First-principles data

Calculations on Co on W's site beside an adatom of H in free-standing monolayer 2H-WS2 with dielectric-dependent range-separated hybrid r2SCAN (remark: a charge is only barely stable) yield a preferred charge state when the Fermi level lies at the middle of the band gap of 0.00 e, a maximum stable charge state of 1 e and a stable charge state, min. of -2 e.

With r2SCAN+rVV10, we obtain for substitutional defect Ag_Mo in an unsupported 2H-MoS₂ sheet one monolayer thick a preferred charge state when the Fermi level lies at the middle of the band gap of 0.00 e.

With rev-vdW-DF2, we obtain for an extra W atom at an in-layer interstitial site of free-standing ML 2H-WSe₂ at 2% compressive biaxial strain a preferred charge state when the Fermi level lies at the middle of the band gap of 0.00 e.